[TASK] silica in #182, -2.4% uniaxial strain along [0001] (remark: doubtful): hole conductivity effective mass (directional harmonic mean) = 1.609 mₑ